First-principles data

## Zr2Fe3Ge (zirconium iron germanide) in P63/mmc, (0001) face
r²SCAN results
specific surface energy: 2.25 J/m^2

## Cd5OS4 in I-4, (312) surface
r²SCAN results
specific surface energy: 0.51 J/m^2

## V6AlGe (vanadium aluminum germanide) in Pm-3, (210) face
r²SCAN results
specific surface energy: 2.30 J/m^2

## Li2In2GeS6 in Cc, (111) surface
r²SCAN+rVV10 results
specific surface energy: 0.52 J/m^2